| Crystal | Symmetry | Case | experiment | Method | Paramagnetic Curie temperature θp (force theorem) [K] | Magnon bandwidth from the magnetic force theorem [meV] | Magnon velocity from the magnetic force theorem [km s⁻¹] |
|---|---|---|---|---|---|---|---|
| Cr2 S3 | C2/m | transition: Néel | Cr2 S3 (β, R-3): Curie-Weiss temperature -636 K | PBE force theorem | -103 | 71 | 10.9 |